Simulation summary

* Fe3Co4, (001) film, about 10 Å thick ({100} on the underlying cubic axes), with Ni for the outermost Co: WC density of states within about 0.2 eV of the Fermi energy 0.995 states/eV per atom, DOS spin polarization near E_F -71.28 %, largest on-site spin moment 2.737 μB